DFT results

[HSE06@PBE] In4Se3S, sheet, +2.4% biaxial strain in its plane (remark: doubtful): conduction band minimum below the vacuum level = 4.46 eV
[rSCAN] ScTeCl, 2D form: conduction band minimum below the vacuum level = 4.97 eV
[r2SCAN] ordered In0.5Ga0.5Se, 2D form, in the InGaS2 lattice (remark: doubtful): conduction band minimum below the vacuum level = 3.86 eV
[rSCAN] RhTaS4, 2D form: conduction band minimum below the vacuum level = 5.53 eV
[HSE06@PBE] diantimony tritelluride, 2D form: conduction band minimum below the vacuum level = 4.02 eV
[LDA] WSeS, sheet (remark: doubtful): conduction band minimum below the vacuum level = 3.52 eV
[HSE06] GeScSbTe4, 2D form (remark: doubtful): conduction band minimum below the vacuum level = 5.02 eV
[PBE0@PBE] In8Te4Se3S, 2D form (remark: doubtful): conduction band minimum below the vacuum level = 3.56 eV